DFT-PBEsol predicts that vacancy-ordered double perovskite Rb₂WCl₆ (space group Fm3̄m) has a DOS near EF (about ±0.2 eV) of 1.169 states/eV per atom.